Simulation summary

GaSb/In₀.₅₆₂₅Al₀.₄₃₇₅As₀.₆₈₇₅Sb₀.₃₁₂₅, pseudomorphic on GaSb(001) was studied in HSE06 + SOC, where its CBO (In₀.₅₆₂₅Al₀.₄₃₇₅As₀.₆₈₇₅Sb₀.₃₁₂₅ relative to GaSb) equals -0.250 eV, its VBO (GaSb relative to In₀.₅₆₂₅Al₀.₄₃₇₅As₀.₆₈₇₅Sb₀.₃₁₂₅) equals 0.507 eV, its computed band gap Eg of GaSb equals 0.589 eV and its computed band gap Eg of In₀.₅₆₂₅Al₀.₄₃₇₅As₀.₆₈₇₅Sb₀.₃₁₂₅ equals 0.846 eV.

Within r2SCAN+rVV10 with HSE06 band edges, WN(10-10) (P-6m2)/NbO₂(100) (I4₁/a) (remark: this method failed a lab check: a barrier's change between two metals on one substrate) is found to have an n-type SBH of 0.410 eV and a p-type SBH of 1.11 eV.

YPt₃(100) (Pm-3m)/SrZrO₃(010) (Pnma) was studied in r2SCAN+rVV10 with HSE06 band edges (remark: this method failed a lab check: a barrier's change between two metals on one substrate), where its n-type SBH equals 1.47 eV and its p-type SBH equals 3.83 eV.

Within r2SCAN+rVV10, RbSmO₂(0001) (R-3m) on GaN(10-10) (P6₃mc) is found to have an interfacial work of separation of 0.280 J m⁻², a smallest cross-interface atomic separation of 3.27 angstrom and an interfacial dipole energy of -1.83 eV.

Ir₂P(100) (Fm-3m) on Ba₃V₂O₈(01-12) (R-3m), lattice match 2 was studied in r2SCAN+rVV10, where its smallest cross-interface atomic separation equals 2.05 angstrom and its interfacial dipole energy equals 2.07 eV.

Within r2SCAN+rVV10, 1L WSSe (Se side down) supported on Mg(0001) is found to have a work per unit area to rigidly separate the interface of 0.386 J m⁻², a monolayer–substrate separation of 2.94 angstrom, a work function Φ of the contact of 3.92 eV and a vacuum level shift on adding the 2D layer of 0.748 eV.

Within r2SCAN+rVV10 with HSE06 band edges, PbS(111) (Fm-3m) on GaAs(111)B (F-43m), lattice match 3 is found to have a VBO (PbS relative to GaAs) of -0.493 eV and a CBO (PbS relative to GaAs) of -1.35 eV.

Within r2SCAN+rVV10, V₈N(110) (P4₂/mnm) on PbZrO₃(001) (Pbam) (remark: this method failed a lab check: work of separation) is found to have an interfacial work of separation of 2.69 J m⁻².

R-3m Y2C(10-14) on Fm-3m CaF2(110) was studied in r2SCAN+rVV10 (remark: this method failed a lab check: work of separation), where its interfacial work of separation equals 1.18 J m⁻².

Within r2SCAN+rVV10, Ga₂O₃(100) (C2/m) on InGaAs₂(100) (P-4m2) [zincblende (110)], lattice match 2 is found to have an interfacial work of separation of 0.493 J m⁻², a smallest cross-interface atomic separation of 2.23 angstrom and an interfacial dipole energy of 0.235 eV.

Within r2SCAN with hybrid band edges, a-Si₀.₇Sc₀.₃O₁.₅₉N₀.₁₈ on GaN (remark: a learned potential made the glass; this method failed a lab check: barrier for electrons) is found to have a conduction-edge offset (Si₀.₇Sc₀.₃O₁.₅₉N₀.₁₈ relative to GaN) of 3.32 eV.

Within r2SCAN+rVV10, the bixbyite-structured In₂O₃(110)/Pb(111) interface (remark: this method failed a lab check: a work of adhesion's change between two substrates) is found to have an interfacial work of separation of 1.02 J m⁻², a work of adhesion Wad (at most 2γ_metal) of 0.931 J m⁻² and a contact angle of 0 deg.

Within r2SCAN+rVV10 with HSE06 band edges, CdTe(110) (F-43m) on YPtSb(110) (F-43m) is found to have a VBO (CdTe relative to YPtSb) of -1.57 eV and a CBO (CdTe relative to YPtSb) of -0.921 eV.

Within r2SCAN with HSE06 band edges, the V/AlAs(110) interface (remark: this method failed a lab check: a barrier's change between two contacts on one III–V crystal; this method failed a lab check: a barrier's change between two nitrides or other such compounds on Si or Ge) is found to have an n-type SBH of 0.517 eV and a p-type SBH of 1.48 eV.

the Sn/Si(111) interface was studied in r2SCAN, where its interface energy E_int equals 0.486 J m⁻².

the LaAlO₃(11−20)/Ir(001) interface was studied in r2SCAN+rVV10 (remark: this method failed a lab check: a work of adhesion's change between two substrates), where its interfacial work of separation equals 1.77 J m⁻², its work of adhesion Wad (at most 2γ_metal) equals 1.77 J m⁻² and its contact angle equals 120 deg.

Within r2SCAN+rVV10 with HSE06 band edges, P-3m1 MgI2(0001) on C2/m In2Si2O7(010) is found to have a VBO (MgI₂ relative to In₂Si₂O₇) of 0.371 eV and a CBO (MgI₂ relative to In₂Si₂O₇) of -0.270 eV.

Within r2SCAN+rVV10, Ca₃Ti₂O₇(110) (Cmc2₁) on Ta₃N₅(110) (Cmcm) is found to have an interfacial work of separation of 1.67 J m⁻², a smallest cross-interface atomic separation of 1.93 angstrom and an interfacial dipole energy of -1.87 eV.

BaMg₂P₂(0001) (P-3m1) on CaGa₄O₇(20-1) (C2/c) was studied in r2SCAN+rVV10 with HSE06 band edges, where its VBO (BaMg₂P₂ relative to CaGa₄O₇) equals 2.81 eV and its CBO (BaMg₂P₂ relative to CaGa₄O₇) equals 0.0816 eV.

Within r2SCAN+rVV10 with HSE06 band edges, the PbWO₄(101)/Pb(111) interface is found to have an n-type SBH of 1.78 eV.

RbAgO(110) (I4/mmm) on Ta₂O₅(100) (C2/c), lattice match 2 was studied in r2SCAN+rVV10, where its interfacial work of separation equals 1.13 J m⁻², its smallest cross-interface atomic separation equals 2.17 angstrom and its interfacial dipole energy equals -4.61 eV.

Within r2SCAN+rVV10, Pd₂Si(11-21) (P-62m) on CoPt(101) (P4/mmm) is found to have an interfacial work of separation of 3.33 J m⁻², a smallest cross-interface atomic separation of 2.35 angstrom and a contact potential of -0.0468 eV.

Na(100) (Im-3m) on Yb₃Si₅(10-10) (P-62m) was studied in r2SCAN+rVV10, where its interfacial work of separation equals 1.05 J m⁻² and its smallest cross-interface atomic separation equals 2.96 angstrom.

CuAlO₂(11-20) (P6₃/mmc) on SnO₂(101) (P4₂/mnm) was studied in r2SCAN+rVV10 with HSE06 band edges, where its VBO (CuAlO₂ relative to SnO₂) equals 2.09 eV and its CBO (CuAlO₂ relative to SnO₂) equals 2.74 eV.

MoB(001) (I4₁/amd) on TiN(100) (Fm-3m) was studied in r2SCAN+rVV10, where its interfacial work of separation equals 3.43 J m⁻², its smallest cross-interface atomic separation equals 2.16 angstrom and its contact potential equals 1.98 eV.

Within r2SCAN+rVV10 with HSE06 band edges, RuAs₂(101) (Pnnm) on InP(110) (F-43m) is found to have a VBO (RuAs₂ relative to InP) of 0.238 eV and a CBO (RuAs₂ relative to InP) of -0.145 eV.

Within r2SCAN+rVV10, TaMoN(001) (P4/nmm) on ZnGa₂Te₄(001) (I-4), lattice match 2 (remark: this method failed a lab check: work of separation) is found to have an interfacial work of separation of 1.40 J m⁻².

Within r2SCAN+rVV10 with HSE06 band edges, Fm-3m BaO(100) on R-3m LaCuO2(01-12) is found to have a VBO (BaO relative to LaCuO₂) of -0.269 eV and a CBO (BaO relative to LaCuO₂) of -0.859 eV.

Within r2SCAN+rVV10 with HSE06 band edges, MoS₂(0001) (R3m) on SrNiF₆(11-20) (R-3m) is found to have a VBO (MoS₂ relative to SrNiF₆) of 3.09 eV and a CBO (MoS₂ relative to SrNiF₆) of 0.668 eV.

Within HSE06 + SOC, Si₀.₀₉₃₇₅Ge₀.₉₀₆₂₅/Zn₀.₇₅Mg₀.₂₅S₀.₅Se₀.₃₁₂₅Te₀.₁₈₇₅, pseudomorphic on GaAs(110) is found to have a VBO (Si₀.₀₉₃₇₅Ge₀.₉₀₆₂₅ relative to Zn₀.₇₅Mg₀.₂₅S₀.₅Se₀.₃₁₂₅Te₀.₁₈₇₅) of 1.61 eV, a computed band gap Eg of Si₀.₀₉₃₇₅Ge₀.₉₀₆₂₅ of 0.745 eV and a computed band gap Eg of Zn₀.₇₅Mg₀.₂₅S₀.₅Se₀.₃₁₂₅Te₀.₁₈₇₅ of 2.48 eV.

Within r2SCAN+rVV10, YNbO₄(010) (C2/c) on LuTaO₄(010) (P2/c) is found to have an interfacial work of separation of 2.01 J m⁻², a smallest cross-interface atomic separation of 2.29 angstrom and an interfacial dipole energy of -0.190 eV.

Within r2SCAN+rVV10 with HSE06 band edges, 1L SnSe₂ supported on Au(100) (remark: this method failed a lab check: a barrier's change between two contacts, against spectra) is found to have an n-type SBH of 0.0282 eV and a p-type SBH of 1.41 eV.